a free-standing (-111) film of 6 cation layers cut from monoclinic (P21/c) Hf0.5Zr0.5O2, Hf and Zr in alternate planes, bare, doped with 2 Nd for Hf and 1 O vacancy per 44 Å² cell, dopants in the second cation layer
functional: r²SCAN on r²SCAN+rVV10 geometries
remark: not checked against measurements; includes a move of the O vacancy to the surface
Nd doping energy relative to hexagonal Nd2O3 as reactant and monoclinic HfO2 as product: 0.446 eV per Nd
Δ(E_vac,near − E_vac,far) on doping (faces near to and far from the dopants): -0.15 eV

substrate-free HfO2 film 6 cation layers thick, cut parallel to the (001) plane of the monoclinic P21/c crystal, 2 × 1 lateral supercell, no passivation, Nd_Hf ×2 and V_O ×1 per 53 Å² cell, dopants in the mid-slab layers
functional: one-shot HSE06 on r²SCAN+rVV10 orbitals and geometries
remark: not checked against measurements; the doped film is only metastable
Nd doping energy relative to hexagonal Nd2O3 as reactant and monoclinic HfO2 as product: 0.828 eV per Nd

a free-standing (001) film of 6 cation layers cut from monoclinic (P21/c) ZrO2, 2×1 cell, bare, doped with 2 Nd for Zr and 1 O vacancy per 54 Å² cell, dopants in the outermost cation layer
functional: r²SCAN+rVV10
remark: not checked against measurements; includes a lasting rearrangement of the host
Nd doping energy relative to hexagonal Nd2O3 as reactant and monoclinic ZrO2 as product: -0.377 eV per Nd
Δ(E_vac,near − E_vac,far) on doping (faces near to and far from the dopants): -1.90 eV